Formula  Symmetry  Theory  Result
V3Sr5O12Cl  P63/m  DFT-r2SCAN  rms displacement along one axis at 298 K (Sr) 0.097 Å; rms displacement along one axis at 298 K (V) 0.081 Å; rms displacement along one axis at 298 K (O) 0.120 Å; rms displacement along one axis at 298 K (Cl) 0.127 Å
InAlSb2  R3m  r2SCAN+rVV10  rms displacement along one axis at 298 K (In) 0.122 Å; rms displacement along one axis at 298 K (Al) 0.111 Å; rms displacement along one axis at 298 K (Sb) 0.108 Å
HfTaP3O12  R3c  DFT-r2SCAN  rms displacement along one axis at 298 K (Hf) 0.067 Å; rms displacement along one axis at 298 K (Ta) 0.062 Å; rms displacement along one axis at 298 K (P) 0.074 Å; rms displacement along one axis at 298 K (O) 0.119 Å
MoK2O2S2  C2/c  r2SCAN+rVV10  rms displacement along one axis at 298 K (K) 0.153 Å; rms displacement along one axis at 298 K (Mo) 0.124 Å; rms displacement along one axis at 298 K (O) 0.150 Å; rms displacement along one axis at 298 K (S) 0.150 Å
Cr9Sr6O2S22  R-3  DFT-r2SCAN  rms displacement along one axis at 298 K (Sr) 0.136 Å; rms displacement along one axis at 298 K (Cr) 0.102 Å; rms displacement along one axis at 298 K (O) 0.121 Å; rms displacement along one axis at 298 K (S) 0.113 Å
ordered Sn0.25Ge0.75  P-4m2  DFT-r2SCAN  rms displacement along one axis at 298 K (Sn) 0.094 Å; rms displacement along one axis at 298 K (Ge) 0.093 Å
alpha-Mo3Bi2O12  -  DFT-r2SCAN  rms displacement along one axis at 298 K (Bi) 0.092 Å; rms displacement along one axis at 298 K (Mo) 0.089 Å; rms displacement along one axis at 298 K (O) 0.114 Å
Co2TbB2  I4/mmm  DFT-r2SCAN  rms displacement along one axis at 298 K (Tb) 0.066 Å; rms displacement along one axis at 298 K (Co) 0.055 Å; rms displacement along one axis at 298 K (B) 0.072 Å
AgLaSe2  P21/c  r2SCAN+rVV10  rms displacement along one axis at 298 K (Ag) 0.134 Å; rms displacement along one axis at 298 K (La) 0.097 Å; rms displacement along one axis at 298 K (Se) 0.101 Å
CeSe2S  P21/m  r2SCAN+rVV10  rms displacement along one axis at 298 K (Ce) 0.097 Å; rms displacement along one axis at 298 K (Se) 0.131 Å; rms displacement along one axis at 298 K (S) 0.101 Å
LiInS2  Pna21  DFT-r2SCAN  rms displacement along one axis at 298 K (Li) 0.146 Å; rms displacement along one axis at 298 K (In) 0.113 Å; rms displacement along one axis at 298 K (S) 0.116 Å
ordered PtSe0.5S0.5  P-4m2  DFT-r2SCAN  rms displacement along one axis at 298 K (Pt) 0.078 Å; rms displacement along one axis at 298 K (Se) 0.074 Å; rms displacement along one axis at 298 K (S) 0.075 Å